Computed values

MgSn₂O₃ (space group C2/m) by PBEsol -> median photon energy of the optical transitions 4.523 eV
SnGeSe₂Te₂ (space group P1) by HSEsol -> median photon energy of the optical transitions 3.976 eV
Te₃SeO₈ (space group Pm) by rev-vdW-DF2 -> median photon energy of the optical transitions 5.807 eV
Ge₃AsO₄F₃ (space group R3) by r2SCAN+rVV10 -> median photon energy of the optical transitions 7.633 eV
Ca2Ag3AuSi2S8 (space group P2) by HSE06 -> median photon energy of the optical transitions 6.542 eV
Ir4BiSb3Se4 (space group R3) by HSEsol -> median photon energy of the optical transitions 3.959 eV
orthorhombic HgO by rev-vdW-DF2 -> median photon energy of the optical transitions 4.936 eV
ZnV₂O₆ (space group C2) by r2SCAN -> median photon energy of the optical transitions 5.869 eV
Al₂SeSTe (space group Cc) by HSE12 -> median photon energy of the optical transitions 6.769 eV
La₂OSe₂ (space group Cmcm) by r2SCAN -> median photon energy of the optical transitions 5.676 eV
B₄AsP₃ (space group P-43m) by QSGW -> median photon energy of the optical transitions 6.943 eV
IrBiSe (space group P213) by rSCAN -> median photon energy of the optical transitions 2.904 eV
Mg₄Ag₂InGaS₈ (space group Amm2) by evGW0@r2SCAN -> median photon energy of the optical transitions 8.051 eV
FeRuAl6 (space group Pmn21) by mBJ -> median photon energy of the optical transitions 2.737 eV
Rb5AuO2Te (space group P4/mmm) by HSE06 -> median photon energy of the optical transitions 7.133 eV
IrRh₃P₈ (space group P1) by LC-ωPBE -> median photon energy of the optical transitions 8.998 eV